DFT results

We ran PBEsol with spin–orbit coupling + Landauer transport on the Σ43 (335)[1-10] symmetric tilt grain boundary in fcc Ir (remark: the same calculation in r2SCAN missed its lab check) and found that its specific resistance is 0.641 fΩ m², its mean electron reflection probability is 54.5 % and its Landauer conductance per area is 0.8506 ×10¹⁵ S/m².

We ran a collision-limit estimate on ωB97M(2)//PBE0-D3(BJ) on the gas-phase reaction TeMe → Te + Me (remark: not checked against measurements; spin-orbit coupling is treated only roughly) and found that its log10 of an upper bound on the high-pressure rate constant in s⁻¹ (200 °C) is -9.6, its log10 of an upper bound on the high-pressure rate constant in s⁻¹ (300 °C) is -5.1 and its log10 of an upper bound on the high-pressure rate constant in s⁻¹ (400 °C) is -2.0.

When interfacial Cl at coincident Cu(001)/TiN(001) (most stable interstitial configuration, interfacial area of 0.83 nm² per solute, 13:9 surface-cell matching, rotated 33.7°, strains of 1.5% and 1.5% applied to TiN) is calculated with DFT (r2SCAN) (remark: not checked against measurements; an idealized interface, with no sites tried inside the TiN), the segregation energy from a substitutional site in bulk Cu (negative if bound) is -1.28 eV.

We ran PBE0-D3(BJ)//ωB97X-D3(BJ) on the electron-induced dipolar dissociation of gaseous C2HCl3 into Cl⁻ and CHClCCl⁺ (parent molecule: trichloroethylene) (remark: not checked against measurements) and found that its thermochemical threshold energy at 0 K is 8.96 eV.